First-principles data

formula & method & remark & E$_{step}$ − E$_{terrace}$ (adatom at the lower step edge) [eV] \\
\hline
one Pt adatom at the triangular-microfaceted B step of the Zr(0001) surface & r2SCAN+rVV10 & the slab's magnetism may be an artefact & -0.466 \\
single Al adatom at an A step (with a square microfacet) of Au(111) & DFT-PBEsol & the adatom is metastable, as it's lower once it enters or rearranges the surface & -0.955 \\
a single Mo adatom at a close-packed step of Ag(100) & RPBE & the adatom is metastable, as it's lower once it enters or rearranges the surface & -0.339 \\
single Ni adatom at an A step (with a square microfacet) of Ir(111) & RPBE & functionals disagree on its spin & -0.956 \\
single Co adatom at an A step (with a square microfacet) of Ru(0001) & r2SCAN+rVV10 & the slab's magnetism may be an artefact & -1.003 \\